Computed values

With r2SCAN, we obtain for the (110) surface of Ba2GaSn6 (Fm-3m) (14.4 Å film) a specific surface energy of 0.36 J/m². Calculations on the (100) surface of BaIr2Sn2 (P4/nmm) (9.1 Å film) with optB88-vdW yield an average DOS within approximately ±0.2 eV of the Fermi level of 0.591 states/eV per atom. Calculations on Sn4Cu3CaO12 (Im-3, no. 204) with r2SCAN (remark: doubtful: two programs disagree under PBEsol) yield a calculated largest gap near EF of 1.731 eV and a calculated electronic gap between occupied and empty levels of 1.731 eV. With r2SCAN, we obtain for Ga5AlIn2P6Sb2 (Cm, no. 8) a mean Ga–neighbor distance (4 nearest neighbors) of 2.473 Å and a mean Al–neighbor distance (4 nearest neighbors) of 2.514 Å. Calculations on the (110) surface of Mg2La3In (P4/mmm) (13.8 Å film) with PET-MAD-S 1.6 (machine-learned potential) yield a specific surface energy of 0.80 J/m². With r2SCAN, we obtain for the mercuric sulfide (100) surface (Pmmn, no. 59) (8.4 Å slab) an average nearest-neighbor distance of 2.492 Å, a film thickness (nucleus to nucleus) of 6.867 Å and a shortest interatomic distance of 2.463 Å. Calculations on the TiLu2MgO6 (11-20) surface (R-3, no. 148) (8.1 Å slab) with r2SCAN yield a calculated energy band gap of 3.59 eV. Calculations on Te replacing Se in plumboselite (Pb3SeO5) (site fraction 1/4) with optB88-vdW (remark: doubtful: it includes the strain energy of another functional's geometry) yield an energy of substitution of -0.40 eV.